Calculated properties

CoPtAl2 (space group P4/mmm) | PBE | density of states within about 0.2 eV of the Fermi level 0.323 states/eV per atom | spin polarisation near the Fermi level 19.83 % | largest spin moment on one atom 0.784 μB
iron (Fe) (space group Fm-3m), (001)-oriented surface, slab thickness = 3.4 Å | PBE | density of states within about 0.2 eV of the Fermi level 0.851 states/eV per atom | spin polarisation near the Fermi level -40.73 %
YNiAl (space group P-62m), (10-10) surface, 18.1 Å film | PBE | density of states within about 0.2 eV of the Fermi level 0.831 states/eV per atom
RhNiAs (rhodium nickel arsenide) (space group P4/nmm), (100)-oriented surface, slab thickness = 7.1 Å | PBEsol | density of states within about 0.2 eV of the Fermi level 0.599 states/eV per atom
Pt2Pd4GeSi2 (space group Amm2), (110) surface, 5.2 Å film | r2SCAN | density of states within about 0.2 eV of the Fermi level 0.413 states/eV per atom
ordered Ta0.5Nb0.5C, thin (10-10)-oriented layer, ~8 Å thick, outermost C replaced by Ge | r2SCAN | density of states within about 0.2 eV of the Fermi level 0.637 states/eV per atom
In2CuIrSn2 (space group R-3m), (11-20) surface, 4.5 Å film | LDA (remark: doubtful) | density of states within about 0.2 eV of the Fermi level 0.392 states/eV per atom
TaW2Si6 (tantalum tungsten silicide) (space group Fmmm), (001)-oriented surface, slab thickness = 6.9 Å | PBE | density of states within about 0.2 eV of the Fermi level 0.552 states/eV per atom
AgAu2 intermetallic (space group Immm), (010)-oriented surface, slab thickness = 6.1 Å | PBE+D3(BJ) | density of states within about 0.2 eV of the Fermi level 0.282 states/eV per atom
PdAu2 intermetallic (space group I4/mmm), (001)-oriented surface, slab thickness = 12.1 Å | r2SCAN (remark: doubtful: the k-mesh, or the interpolation on it, may be too coarse) | density of states within about 0.2 eV of the Fermi level 0.377 states/eV per atom
HfTi2N2O(110) slab (space group I4mm), slab thickness = 8.6 Å | revPBE | density of states within about 0.2 eV of the Fermi level 0.466 states/eV per atom
WP2 (space group C2/m), (100) surface, 11.1 Å film | PBEsol | density of states within about 0.2 eV of the Fermi level 0.436 states/eV per atom